PBEsol gives ordered Hg₀.₅Zn₀.₅S (#156) (-3.6% biaxial strain in the (0001) plane, other dimensions held) an energy relative to the unstrained cell of 27.98 meV/atom and a mean in-plane stress, positive in tension of -5.863 GPa.

AM05 predicts that ordered AlP₀.₆As₀.₄ (#119) (-2.25% biaxial strain in the (110) plane) has an energy relative to the unstrained cell of 8.492 meV/atom and a mean in-plane stress, positive in tension of -2.870 GPa.

PBEsol gives In2PSb (P-4m2) (+3.6% shear strain between [100] and [001]) an energy relative to the unstrained cell of 3.658 meV/atom and a shear stress of 1.102 GPa.

SCAN gives AlBN₂ (#156) (-2.4% biaxial strain in the (0001) plane) an energy relative to the unstrained cell of 18.95 meV/atom and a mean in-plane stress, positive in tension of -15.66 GPa.

MACE-MPA-0 (machine-learned potential) gives alpha-N₄Si₃ (-2.25% biaxial strain in the (0001) plane) an energy relative to the unstrained cell of 15.88 meV/atom and a mean in-plane stress, positive in tension of -10.69 GPa.

r²SCAN gives GeNiPtSi (#4) (+3% biaxial strain in the (100) plane) (remark: doubtful: it includes the strain energy of another functional's geometry) an energy relative to the unstrained cell of 3.436 meV/atom.

PBE gives w-BN (P63mc) (-0.75% biaxial strain in the (0001) plane) an energy relative to the unstrained cell of 2.616 meV/atom and a mean in-plane stress, positive in tension of -8.100 GPa.

SevenNet-0+D3(BJ) (machine-learned potential) gives t-Te (-0.5% uniaxial strain along [1-100]) (remark: doubtful: this method may have relaxed the cell to another structure than the given one) an energy relative to the unstrained cell of 0.013 meV/atom and a uniaxial stress, positive in tension of -0.038 GPa.

LDA gives a sheet of CaCl2 (-1.5% uniaxial strain in its plane, at right angles to a shortest lattice vector) an energy relative to the unstrained cell of 0.808 meV/atom and a uniaxial stress, positive in tension of -0.382 N/m.

PET-MAD-S 1.6 (machine-learned potential) gives ordered Ge₀.₇₅Si₀.₂₅ (#12) (-3% biaxial strain in the (001) plane, other dimensions held) an energy relative to the unstrained cell of 22.43 meV/atom and a mean in-plane stress, positive in tension of -5.865 GPa.

PET-OMat-S (machine-learned potential) predicts that Ag₄CuInSn₂ (#6) (-2% biaxial strain in the (010) plane) has an energy relative to the unstrained cell of 2.971 meV/atom and a mean in-plane stress, positive in tension of -1.195 GPa.

LDA gives rutile O₂Ti (+1% biaxial strain in the (001) plane) an energy relative to the unstrained cell of 2.484 meV/atom and a mean in-plane stress, positive in tension of 3.900 GPa.

r²SCAN gives ordered Ge₂.₅Si₀.₅N₄ (#82) (+6.75% shear strain between [100] and [001]) an energy relative to the unstrained cell of 26.72 meV/atom and a shear stress of 11.55 GPa.

PET-OMat-S (machine-learned potential) predicts that ordered In₀.₆₂₅Al₀.₃₇₅N (#156) (-0.8% biaxial strain in the (0001) plane) has an energy relative to the unstrained cell of 1.532 meV/atom and a mean in-plane stress, positive in tension of -2.266 GPa.

PET-OMat-S (machine-learned potential) gives Be₁₂Co (#139) (-0.5% biaxial strain in the (001) plane) an energy relative to the unstrained cell of 0.424 meV/atom and a mean in-plane stress, positive in tension of -1.704 GPa.

r²SCAN predicts that ordered Ga₀.₅Al₀.₅As₀.₅Sb₀.₅ (#160) (+3% biaxial strain in the (0001) plane) (remark: doubtful: it includes the strain energy of another functional's geometry) has an energy relative to the unstrained cell of 18.00 meV/atom.

SevenNet-l3i5 (machine-learned potential) gives HfO₂ (#29) (-1.2% biaxial strain in the (001) plane) an energy relative to the unstrained cell of 4.691 meV/atom and a mean in-plane stress, positive in tension of -5.648 GPa.

PET-OMAD-S (machine-learned potential) predicts that ordered Mg₀.₅Zn₀.₅O (#160) (-2.25% biaxial strain in the (10-10) plane) has an energy relative to the unstrained cell of 6.966 meV/atom and a mean in-plane stress, positive in tension of -4.180 GPa.

PBE predicts that NbW2Ta (P2/m) (-2.4% biaxial strain in the (001) plane, other dimensions held) (remark: doubtful) has an energy relative to the unstrained cell of 35.19 meV/atom.

PET-OMAD-S (machine-learned potential) gives Na2SiO3 (Cmc21) (+1% biaxial strain in the (010) plane) an energy relative to the unstrained cell of 0.945 meV/atom and a mean in-plane stress, positive in tension of 1.114 GPa.

MACE-MPA-0+D3(BJ) (machine-learned potential) predicts that LaBiAl2O6 (R32) (+2.25% shear strain between [1-100] and [0001]) (remark: doubtful: the cells may differ in a second way, such as a distortion that only some of them made, so their differences needn't come from the stated change) has an energy relative to the unstrained cell of -0.816 meV/atom and a shear stress of 1.460 GPa.

r²SCAN+D3(BJ) predicts that WMoSe2Te2 (P-6m2) (+1.5% biaxial strain in the (0001) plane, other dimensions held) has an energy relative to the unstrained cell of 5.899 meV/atom and a mean in-plane stress, positive in tension of 2.792 GPa.

PET-OMat-S+D3(BJ) (machine-learned potential) predicts that ordered Hf₀.₅Zr₀.₅O₂ (#59) (+1% uniaxial strain along [100]) has an energy relative to the unstrained cell of 0.862 meV/atom and a uniaxial stress, positive in tension of 2.419 GPa.

MACE-MPA-0+D3(BJ) (machine-learned potential) gives LiMnO₂ (#2) (-4.5% biaxial strain in the (001) plane, other dimensions held) an energy relative to the unstrained cell of 51.53 meV/atom and a mean in-plane stress, positive in tension of -20.96 GPa.